First-principles data

When SmRbS2 (R-3m) is calculated with r2SCAN+rVV10, the 4p orbital population per Rb atom (occupied states) is 6.0, the DOS-weighted average of E − E_VBM over occupied Rb 4p states is -10.00 eV, the 5d orbital population per Sm atom (occupied states) is 1.8, the 3p orbital population per S atom (occupied states) is 4.9 and the DOS-weighted average of E − E_VBM over occupied S 3p states is -1.29 eV.
We ran r2SCAN+rVV10 on C19H13BF2N2O2 (Cc) and found that its 2p orbital population per O atom (occupied states) is 4.4, its DOS-weighted average of E − E_VBM over occupied O 2p states is -5.12 eV, its 2p orbital population per N atom (occupied states) is 3.3, its DOS-weighted average of E − E_VBM over occupied N 2p states is -5.74 eV, its 2p orbital population per F atom (occupied states) is 5.5 and its DOS-weighted average of E − E_VBM over occupied F 2p states is -4.91 eV.